crystal & case & theory & remark & change in apparent activation energy relative to the clean surface, both measured from the gas phase [eV] \\
\hline
H abstraction, Mo((CH3)3CN)2(N(CH3)2)2(ads) → Mo(CH3C(CH2)(CH3)N)((CH3)3CN)(N(CH3)2)2(ads) + H(ads), on Mo(321) with 5.4 Si atoms/nm² preadsorbed & slab area 1.67 × 10⁻¹⁴ cm² per cell & rev-vdW-DF2 & this method missed its lab check on clean surfaces' barriers; the clean surface was searched harder than the layer & 1.87 \\
dissociation of Ir(acac)3* into Ir(acac)2* and acac* on Ir(211) with 4.4 preadsorbed Al atoms per nm² & 1.82 nm² cell, acac: acetylacetonate & RPBE//rev-vdW-DF2 & DFT didn't follow the whole path; the clean surface's value is doubtful & -0.14 \\